Task: estimate the PBEsol result for Bi2SeO6 (Ccce).
Answer: electron effective mass m* 0.47 m_0

Task: estimate the r²SCAN result for In substituting for Sn (site 2 of 4) in Sn4SiGe5 (Cm) (1 in 12).
Answer: substitutional energy 0.1 eV

Task: estimate the r²SCAN result for AgIn4AlTe8 (P-42m, No. 111).
Answer: a-axis length 6.278 Å and unit-cell edge length c 12.55 Å

Q: What does HSE06 give for Mo5Ag2 (I4/mmm, No. 139)?
A: The bulk modulus K is 159 GPa.

Task: estimate the HSEsol result for the (010) surface of LiAlSe2 (Pna21) (12.4 Å film).
Answer: CBM depth below vacuum 3.0 eV

Q: What does SevenNet-l3i5 (machine-learned potential) give for Cu2Bi2HfO4SeS (Cmcm) (remark: doubtful: the cell and its end members may not have kept one structure)?
A: The energy of mixing ΔE_mix (reference states: Cu2Bi2HfO4Se2 and Cu2Bi2HfO4S2, both in space group I4/mmm) is 0.808 meV/atom.

Task: estimate the HSE06 result for a (100)-oriented AgPbSeF surface (P4/nmm, No. 129) (film thickness 12.3 Å).
Answer: CBM depth below vacuum 3.1 eV

Task: estimate the r²SCAN result for a neutral P vacancy in YbRu2P2 (I4/mmm, No. 139) (simulation box of 25 atoms) (remark: doubtful: the average over energy may be far from the value at the Fermi level itself, and can even change the other way).
Answer: DOS near E_F (about ±0.4 eV) 2.335 states/eV per atom

Q: What does rVV10 give for Si incorporated on the W sublattice in 2H-WSe2 (P6_3/mmc, No. 194) (1 out of 8)?
A: The substitutional energy is 3.5 eV.

Q: What does AM05 give for a (100)-oriented Ruddlesden–Popper NaLaTiO4 surface (film thickness 9.4 Å)?
A: The calculated minimum direct band gap is 2.642 eV.

Task: estimate the HSE06 result for Ag incorporated on the Mg sublattice in antifluorite Mg2Pb (1 out of 16).
Answer: DOS near E_F (about ±0.4 eV) 0.126 states/eV per atom

Q: What does HSE06 give for a neutral Ba interstitial in BaTi4S8 (R-3m) (26-atom cell, from the pure elements) (remark: doubtful: it includes the strain energy of another functional's geometry)?
A: The E_form is -2.2 eV.

Task: estimate the N12 result for a (10-10)-oriented NiIn6Bi2 surface (P-62m, No. 189) (film thickness 6.9 Å).
Answer: calculated E_gap 0.0 eV

Q: What does r2SCAN+D3(BJ) give for Rh incorporated on the S sublattice (site 2 of 3) in TiS3 (P2_1/m, No. 11) (1 out of 24)?
A: The a-axis length is 4.932 Å, the lattice constant b is 3.395 Å, the unit-cell edge length c is 8.649 Å, the mean shortest interatomic distance from the doping site is 2.263 Å and the change in average atomic volume is -2.052 %.

Q: What does r²SCAN give for Sb substituting for Ge (4-fold site) in Ca2PtGe2 (C2/m) (1 in 12)?
A: The DOS near E_F (about ±0.4 eV) is 0.373 states/eV per atom.

Q: What does rVV10 give for an isolated sheet of NbW2MoS8 (Pm, No. 6) (2-layer-thick film)?
A: The DOS near E_F (about ±0.2 eV) is 0.330 states/eV per atom.